Calculated properties

Calculations on a surface O atom (bonded to O and Si; 0.7 Å below the adsorbate-free surface's top heavy atom; one of 2 alike) beside reacted F2 (split into 2 × F (on Si)) on dried a-SiO2 slab with a free OH coverage of 1.4 nm⁻² and strained Si exposed at the surface (coverage = 0.69/nm2) with r²SCAN on r²SCAN+rVV10 geometries (remark: one small patch, and a learned potential made the glass; the surface is metastable, as it has a lower form; other products may be lower; less sure, as electrons probably drifted into a level that the hole pulls down) yield a QTAIM charge of O in the presence of the core hole, including the hole's charge of -0.44 e.

Calculations on Sn on Zn's site in wurtzite ZnO (space group P63mc) (charge +2, atom: O with 1 Sn at 1.97 Å and 3 Zn at 2.07 to 2.09 Å, 2.0 Å from the defect) with DFT-r2SCAN yield a ground-state q_Bader(O) of -1.26 e and a change in O Bader charge relative to the perfect crystal of 0.01 e.

With r²SCAN on r²SCAN+rVV10 geometries, we obtain for a surface O atom (bonded to Hf, and to Hf of the adsorbate; accepting an H bond from O; 0.1 Å above the adsorbate-free surface's top heavy atom) beside reacted Hf(NMe2)4 (split into C6H18HfN3 (on Hf and O) and C2H7N (with H from the slab, with no bond to the surface)) on hydroxylated m-HfO2(-111) with terminal and bridging OH coverages of 2.3 and 2.3 nm⁻² (coverage = 0.76/nm2) (remark: other products may be lower) a Bader atomic charge q(O) in the electronic ground state of -1.25 e and a QTAIM charge of O in the presence of the core hole, including the hole's charge of -0.76 e.

With DFT-r2SCAN, we obtain for a vacancy on the Zn sublattice neighboring a H interstitial in IGZO (InGaZnO4) (space group No. 10) (Ga and Zn ordered in rows, charge -1, atom: O with 1 H at 0.98 Å and 3 In at 2.22 to 2.23 Å, 1.0 Å from the defect) a ground-state q_Bader(O) of -1.33 e and a change in O Bader charge relative to the perfect crystal of -0.05 e.

Calculations on Si on the In site neighboring a native O interstitial in cubic indium sesquioxide (charge -1, on the In site with 6 O at 2.13 to 2.23 Å, atom: O with 1 Si at 1.63 Å and 3 In at 2.15 to 2.37 Å, part of the defect) with DFT-r2SCAN yield a ground-state q_Bader(O) of -1.47 e and a change in O Bader charge relative to the perfect crystal of -0.18 e.

Calculations on Si on Al's site next to a vacancy of O in alpha-Al2O3 (space group R-3c) (charge -1) with DFT-r2SCAN yield a mean Bader charge on 3 O atoms at 3.0 Å from the defect centre of -1.66 e, a Bader effective charge of an individual Al atom at a distance of 3.1 Å from the defect center of 2.51 e, a Bader effective charge of an individual O atom at a distance of 3.3 Å from the defect center of -1.68 e, a Bader effective charge of an individual O atom at a distance of 3.4 Å from the defect center of -1.69 e, a Bader effective charge of an individual Al atom at a distance of 3.5 Å from the defect center of 2.51 e and a Bader effective charge of an individual Al atom at a distance of 4.0 Å from the defect center of 2.50 e.

With r²SCAN on r²SCAN+rVV10 geometries, we obtain for a surface O atom (bonded to H and 2 Zr, and to Hf of the adsorbate; 0.2 Å below the adsorbate-free surface's top heavy atom) beside the adsorbed product of the step O-HfCl3* + H2O → O-HfCl2(OH)* + HCl (earlier: HfCl4 binds at O-H and loses Cl as HCl) on ZrO2(-111) (monoclinic, hydroxylated, bridging OH at 4.5 nm⁻²) (coverage = 0.75/nm2) (remark: the product may have lower forms) a Bader atomic charge q(O) in the electronic ground state of -1.32 e and a QTAIM charge of O in the presence of the core hole, including the hole's charge of -0.86 e.

Calculations on Y on the Hf site in HZO (HfZrO4) (space group No. 7) (polar orthorhombic phase, Hf and Zr in alternate (001) planes, charge -1, atom: O with 1 Zr at 2.06 Å, 1 Hf at 2.07 Å and 1 Y at 2.16 Å, 2.2 Å from the defect) with DFT-r2SCAN yield a ground-state q_Bader(O) of -1.34 e and a change in O Bader charge relative to the perfect crystal of -0.02 e.